| Compound | Symmetry | Theory | Result |
|---|---|---|---|
| calcium silver tantalum oxide (Ca2Ag3TaO6) | C2/m | r2SCAN | average frequency weighted by the Ag partial VDOS 104 cm^-1; average frequency weighted by the Ca partial VDOS 235 cm^-1; average frequency weighted by the Ta partial VDOS 163 cm^-1; average frequency weighted by the O partial VDOS 432 cm^-1 |
| MgSn(AsO4)2 | C2/m | r2SCAN | average frequency weighted by the Mg partial VDOS 291 cm^-1; average frequency weighted by the Sn partial VDOS 204 cm^-1; average frequency weighted by the As partial VDOS 334 cm^-1; average frequency weighted by the O partial VDOS 483 cm^-1 |
| lanthanum copper titanium sulfide (La2CuTiS5) | Cmc2_1 | r2SCAN | average frequency weighted by the La partial VDOS 110 cm^-1; average frequency weighted by the Cu partial VDOS 132 cm^-1; average frequency weighted by the Ti partial VDOS 195 cm^-1; average frequency weighted by the S partial VDOS 240 cm^-1 |
| strontium vanadium oxide (SrV4O10) | P-1 | r2SCAN+U | average frequency weighted by the Sr partial VDOS 117 cm^-1; average frequency weighted by the V partial VDOS 355 cm^-1; average frequency weighted by the O partial VDOS 442 cm^-1 |
| (VO)2F4·3H2O | C2/c | r2SCAN+U+rVV10 | average frequency weighted by the V partial VDOS 347 cm^-1; average frequency weighted by the O partial VDOS 433 cm^-1; average frequency weighted by the H partial VDOS 1668 cm^-1; average frequency weighted by the F partial VDOS 313 cm^-1 |
| LiTaTeO6 | R3 | r2SCAN | average frequency weighted by the Li partial VDOS 356 cm^-1; average frequency weighted by the Ta partial VDOS 183 cm^-1; average frequency weighted by the Te partial VDOS 268 cm^-1; average frequency weighted by the O partial VDOS 466 cm^-1 |
| Mn2HfWO8 | Cmmm | r2SCAN+U | average frequency weighted by the Mn partial VDOS 266 cm^-1; average frequency weighted by the Hf partial VDOS 148 cm^-1; average frequency weighted by the W partial VDOS 185 cm^-1; average frequency weighted by the O partial VDOS 454 cm^-1 |
| lanthanum fluoride selenide (LaSeF) | P6_3/mmc | r2SCAN | average frequency weighted by the La partial VDOS 117 cm^-1; average frequency weighted by the Se partial VDOS 126 cm^-1; average frequency weighted by the F partial VDOS 265 cm^-1 |
| BaZn(SeO3)2 | P2_1/c | r2SCAN | average frequency weighted by the Ba partial VDOS 91 cm^-1; average frequency weighted by the Zn partial VDOS 177 cm^-1; average frequency weighted by the Se partial VDOS 250 cm^-1; average frequency weighted by the O partial VDOS 415 cm^-1 |
| Y3Si6N11 | P4bm | r2SCAN | average frequency weighted by the Y partial VDOS 167 cm^-1; average frequency weighted by the Si partial VDOS 546 cm^-1; average frequency weighted by the N partial VDOS 612 cm^-1 |
| gold aluminum sulfide (AuAlS2) | P6_3/mmc | r2SCAN | average frequency weighted by the Au partial VDOS 74 cm^-1; average frequency weighted by the Al partial VDOS 293 cm^-1; average frequency weighted by the S partial VDOS 301 cm^-1 |
| intermetallic Cs3RbK2Bi2 | P3m1 | r2SCAN+rVV10 | arithmetic mean of the phonon frequencies 59 cm^-1; Debye characteristic temperature from the first moment of the phonon spectrum 112 K; width of the largest phonon bandgap 33 cm^-1; zero-point energy 10.9 meV/atom; specific isochoric heat capacity c_v at T = 298 K 0.202 J/g·K |